Q: What does PBEsol on HSE06 bands + SOC give for InBPSb (R3m)?
A: The hole mobility at 300 K (in the basal plane) is 1181 cm²/(V s), the hole mobility at 300 K (along c) is 343.2 cm²/(V s), the hole mobility at 300 K (in the strained plane, on average) is 1181 cm²/(V s) and the hole mobility at 300 K (normal to the strained plane) is 343.2 cm²/(V s).